DFT results

## SrCuSi (I41md)
PET-MAD-S 1.6 (machine-learned potential) results
ΔE_f: -0.36 eV per atom

## Mg4HgS5 (R3m)
revTPSS results
theoretical bandgap energy: 1.45 eV